Computed values

1. LiAlP4O12 (space group Pbcn): r2SCAN meta-GGA shear modulus 36.1 GPa, Young's modulus 87.6 GPa, Poisson ratio 0.21, density 2.53 g/cm³, hydrostatic bulk modulus 46.6 GPa, universal anisotropy index 0.91; vs measured: density 2.541 g/cm³ (orthorhombic, single crystal, calculated from X-ray cell)
2. trigonal Co₂Al₂Si (space group P3̄m1, No. 164): r2SCAN meta-GGA interband ε2 (3 eV) 8.2, interband ε2 (5 eV) 12
3. tetragonal Y₂PdZn₇ (space group P4̄m2, No. 115): r2SCAN meta-GGA nearest neighbours (Zn–Zn) 2.42 Å, nearest neighbours (Pd–Zn) 2.52 Å, nearest neighbours (Y–Zn) 3.11 Å
4. monoclinic Ag₂ZnGa₃ (space group C2/m, No. 12): r2SCAN meta-GGA states at the Fermi level 0.29 per eV per atom
5. Mn5P (space group Cmmm): r2SCAN meta-GGA volume 13.3 Å³/atom
6. monoclinic TlSbCl₆ (space group C2/c, No. 15): r2SCAN+rVV10 volume 26.5 Å³/atom
7. cubic Co₂VGe (space group Fm3̄m, No. 225): r2SCAN + spin-orbit coupling orbital moments (spins along a, Co) 0.026 μB, orbital moments (spins along a, V) 0.002 μB
8. RbLiCrO4 (space group P31c): HSE06 hybrid DFT calculated least direct gap 4.50 eV, calculated band gap with spin-orbit coupling 4.42 eV
9. tetragonal Cs₅CoO₂Te (space group P4/mmm, No. 123): r2SCAN+rVV10 calculated least direct gap 0.58 eV, calculated band gap with spin-orbit coupling 0.49 eV
10. SrAgSn2 (space group Cmcm): r2SCAN meta-GGA electrons per atom (filled shells, Ag 4d) 9.8, band centre from the Fermi level (filled shells, Ag 4d) -5.35 eV, electrons per atom (filled shells, Sn 5s) 1.6, band centre from the Fermi level (filled shells, Sn 5s) -7.47 eV, electrons per atom (filled shells, Sn 5p) 3.2, band centre from the Fermi level (filled shells, Sn 5p) -2.61 eV
11. monoclinic dibismuth trimolybdenum dodecaoxide (space group C2/c, No. 15): r2SCAN meta-GGA bulk modulus 48 GPa
12. cubic TaFeRuGa (space group F4̄3m, No. 216): r2SCAN meta-GGA distance to the next valence band 0.00 eV